SbNbSe4 (space group P2/m), sheet, 2 layers by PBE+D3(BJ) → electronic density of states near the Fermi level (within about 0.2 eV) 0.195 states/eV per atom
InTiZrN(11-20) surface (space group No. 187), 4.8 Å thick by r2SCAN → electronic density of states near the Fermi level (within about 0.2 eV) 0.481 states/eV per atom
Ti₄CN₃(11-20) surface (space group No. 166), 7.5 Å thick by PBEsol → electronic density of states near the Fermi level (within about 0.2 eV) 0.389 states/eV per atom
TaTiSi₂(11-20) surface (space group No. 187), 5.8 Å thick by PBEsol → electronic density of states near the Fermi level (within about 0.2 eV) 0.775 states/eV per atom
CoPtNi, (001) film, about 13 Å thick ({0001} on the underlying hexagonal axes) by PBEsol → electronic density of states near the Fermi level (within about 0.2 eV) 1.275 states/eV per atom, DOS spin polarization near E_F -68.70 %, maximum local spin moment 1.904 μB
C49 TiSi2 (space group Cmcm), (001) surface, 3.6 Å film by rVV10 (remark: doubtful) → electronic density of states near the Fermi level (within about 0.2 eV) 0.719 states/eV per atom
In (space group Im-3m), (001) surface, 7.4 Å film by LDA (remark: doubtful) → electronic density of states near the Fermi level (within about 0.2 eV) 0.358 states/eV per atom
1T-niobium diselenide, atomically thin sheet, layer number N = 1 by r2SCAN → electronic density of states near the Fermi level (within about 0.2 eV) 0.666 states/eV per atom
TaSiAs(100) surface (space group No. 129), 7.0 Å thick by PBE → electronic density of states near the Fermi level (within about 0.2 eV) 0.626 states/eV per atom
TaW (space group Cmmm) by PW91 → electronic density of states near the Fermi level (within about 0.2 eV) 0.699 states/eV per atom, mean magnitude of the group velocity on the Fermi surface 6.707 10⁵ m/s
Si5C2Ge3 (space group I-4m2), (100) surface, 5.4 Å film by LDA → electronic density of states near the Fermi level (within about 0.2 eV) 0.409 states/eV per atom
VTi₂CN₂ (space group No. 164) by LDA (remark: doubtful) → electronic density of states near the Fermi level (within about 0.2 eV) 0.473 states/eV per atom
Ti3NbCN3 (space group R3m), (11-20) surface, 4.5 Å film by r2SCAN → electronic density of states near the Fermi level (within about 0.2 eV) 0.460 states/eV per atom
L12 Pd₃La(111) surface (space group No. 221), 7.2 Å thick by r2SCAN → electronic density of states near the Fermi level (within about 0.2 eV) 0.417 states/eV per atom
Sn₄Pd(001) surface (space group No. 68), 12.8 Å thick by r2SCAN → electronic density of states near the Fermi level (within about 0.2 eV) 0.428 states/eV per atom
TaSiC2 (space group R3m) by rev-vdW-DF2 → electronic density of states near the Fermi level (within about 0.2 eV) 0.392 states/eV per atom, mean magnitude of the group velocity on the Fermi surface 3.594 10⁵ m/s
Nb2Cr2CN (space group P21/m), (010) surface, 6.1 Å film by PBEsol (remark: doubtful: a missing or small moment may come from starting with too little spin, or none) → electronic density of states near the Fermi level (within about 0.2 eV) 0.738 states/eV per atom
Pt₂GeSi(010) surface (space group No. 11), 5.5 Å thick by r2SCAN → electronic density of states near the Fermi level (within about 0.2 eV) 0.436 states/eV per atom
Ti2PtNiSi2 (space group Pmn21), (100) surface, 7.4 Å film by PBEsol → electronic density of states near the Fermi level (within about 0.2 eV) 0.813 states/eV per atom
W₃GeSi₅ (space group No. 42) by r²SCAN+SOC (remark: doubtful) → electronic density of states near the Fermi level (within about 0.2 eV) 0.074 states/eV per atom
HfSe, (11-20)-cut slab, ca. 9 Å thick, outermost selenium exchanged for tellurium by LDA → electronic density of states near the Fermi level (within about 0.2 eV) 0.610 states/eV per atom
NbTaAsP(100) surface (space group No. 44), 6.7 Å thick by optB88-vdW → electronic density of states near the Fermi level (within about 0.2 eV) 0.493 states/eV per atom
Ni₂GeSi (space group No. 11) by PBEsol → electronic density of states near the Fermi level (within about 0.2 eV) 0.319 states/eV per atom
MoW₃Si₈(010) surface (space group No. 71), 7.9 Å thick by r2SCAN → electronic density of states near the Fermi level (within about 0.2 eV) 0.426 states/eV per atom
hexagonal silver oxide(11-20) surface (space group No. 164), 4.6 Å thick by r2SCAN → electronic density of states near the Fermi level (within about 0.2 eV) 0.892 states/eV per atom
Si2CGe (space group P3m1), (11-20) surface, 5.2 Å film by r2SCAN → electronic density of states near the Fermi level (within about 0.2 eV) 0.377 states/eV per atom
rock-salt HfN (space group Fm-3m), (001) surface, 13.6 Å film by PBEsol → electronic density of states near the Fermi level (within about 0.2 eV) 0.272 states/eV per atom
hcp nickel(10-10) surface (space group No. 194), 12.9 Å thick by PBE → electronic density of states near the Fermi level (within about 0.2 eV) 2.017 states/eV per atom, DOS spin polarization near E_F -82.77 %, maximum local spin moment 0.700 μB
D022-Ga₃Ti(100) surface, 5.6 Å thick by PBE → electronic density of states near the Fermi level (within about 0.2 eV) 0.823 states/eV per atom
tungsten diarsenide(100) surface (space group No. 12), 4.0 Å thick by r2SCAN → electronic density of states near the Fermi level (within about 0.2 eV) 0.565 states/eV per atom
GaZr₂(100) surface (space group No. 140), 13.2 Å thick by r2SCAN → electronic density of states near the Fermi level (within about 0.2 eV) 0.861 states/eV per atom
beta-Sn-type indium antimonide(100) surface, 14.5 Å thick by PBEsol+D3(BJ) → electronic density of states near the Fermi level (within about 0.2 eV) 0.457 states/eV per atom